Q: What does r²SCAN ΔSCF on r²SCAN+rVV10 geometries give for a W atom (in F5W; bonded to 5 F, and to 2 O of the surface) of the adsorbed product of the step O-H* + WF6 → O-WF5* + HF on hydroxyl-covered wurtzite-type ZnO(0001) bearing 5.6 bridge-bonded OH groups per square nanometer (coverage 0.92 per nm²) (remark: its lab check passed, but had no case like this; the slab has an unscreened polarization field; the slab's own field lowers the top's lines by roughly 0.2 eV against the substrate's; its calibration, in a metal, may not carry over; the product may have lower forms; less sure, as electrons probably drifted into a level that the hole pulls down; functionals disagree widely; less sure for a transition metal in a compound)?
A: The W 4f7/2 core ionization energy (relative to the vacuum level of the surface with no adsorbate, calibrated using one experimental peak) is 39.30 eV.

Task: estimate the RPBE ΔSCF on r²SCAN+rVV10 geometries result for a surface W atom (bonded to H and 10 W; level with the adsorbate-free surface's top heavy atom; one of 2 alike) beside reacted HBr (split into Br (on W) and H (on W)) on bare W(110) (coverage 0.88 per nm²) (remark: its lab check passed, but had no case like this; other products may be lower).
Answer: W 4f7/2 core-electron binding energy (CEBE) from EF on a scale anchored to one measured line 31.21 eV and W 4f7/2 chemical shift referenced to the substrate's own W 4f7/2 line -0.19 eV

Q: What does r²SCAN ΔSCF give for a W atom (bonded to 14 W at 2.69 to 3.27 Å; 3.2 Å into the electrode from the electrode's outer plane that the polarization points towards) in a stack of orthorhombic Hf0.5Zr0.5O2 MIM structure (W(001) electrodes, O excess of 6.0 atoms/nm²) (remark: atoms' shifts narrowly missed their lab check; one small model of the interface; the stack has a lower, rebuilt form)?
A: The BE(W 4f7/2) from the Fermi level after calibration against a single measured line is 30.98 eV and the W 4f chemical shift from the mean binding energy in the electrode interior is 0.00 eV.

Task: estimate the LAK ΔSCF on r²SCAN geometries result for a W atom (bonded to 1 O at 2.06 Å and 10 W at 2.69 to 3.25 Å; bonded to the added O; 4.4 Å into the electrode from the electrode's outer plane) at interstitial O (3.3 Å into the electrode from the electrode's outer plane) in a stack of metal-insulator-metal stack (amorphous Al2O3, W(110) electrodes, O excess of 6.2 atoms/nm²) (remark: atoms' shifts narrowly missed their lab check; one small model of the interface; the stack has a lower, rebuilt form).
Answer: BE(W 4f7/2) from the Fermi level after calibration against a single measured line 31.40 eV and W 4f core-electron binding energy (CEBE) minus its mean inside the electrode without the defect 0.21 eV